With r2SCAN, harmonic, we obtain for CaRhH3 (Pm-3m) a lowest optical phonon at Γ (negative if imaginary) by r2SCAN of 171 cm⁻¹, a highest phonon at Γ without the LO shift by r2SCAN of 1243 cm⁻¹, a lowest phonon among the waves that double the cell (negative if imaginary) by r2SCAN of 105 cm⁻¹, a most imaginary phonon (negative, or 0 if there is none) by r2SCAN of 0 cm⁻¹, a top of the phonon spectrum by r2SCAN of 1429 cm⁻¹ and a mean phonon frequency by r2SCAN of 630 cm⁻¹.
With r2SCAN, harmonic, we obtain for CaCu2P2 (I4/mmm) a lowest optical phonon at Γ (negative if imaginary) by r2SCAN of -65 cm⁻¹, a highest phonon at Γ without the LO shift by r2SCAN of 369 cm⁻¹, a lowest phonon among the waves that double the cell (negative if imaginary) by r2SCAN of 24 cm⁻¹, a most imaginary phonon (negative, or 0 if there is none) by r2SCAN of -65 cm⁻¹ and a top of the phonon spectrum by r2SCAN of 369 cm⁻¹.
With r2SCAN+rVV10, harmonic, we obtain for ScCo2Si2 (I4/mmm) (element: Sc) a lowest optical phonon at Γ (negative if imaginary) by r2SCAN of 198 cm⁻¹, a highest phonon at Γ without the LO shift by r2SCAN of 497 cm⁻¹, a lowest phonon among the waves that double the cell (negative if imaginary) by r2SCAN of 120 cm⁻¹, a most imaginary phonon (negative, or 0 if there is none) by r2SCAN of 0 cm⁻¹, a top of the phonon spectrum by r2SCAN of 497 cm⁻¹ and a mean phonon frequency by r2SCAN of 287 cm⁻¹.
With r2SCAN+D4, harmonic, we obtain for LaSbTe4 (P4mm) a lowest optical phonon at Γ (negative if imaginary) by r2SCAN of 22 cm⁻¹, a highest phonon at Γ without the LO shift by r2SCAN of 173 cm⁻¹, a lowest phonon among the waves that double the cell (negative if imaginary) by r2SCAN of -77 cm⁻¹, a frequency of the most imaginary phonon by r2SCAN with dispersion forces (negative, or 0 if there is none) of -77 cm⁻¹ and a top of the phonon spectrum by r2SCAN of 174 cm⁻¹.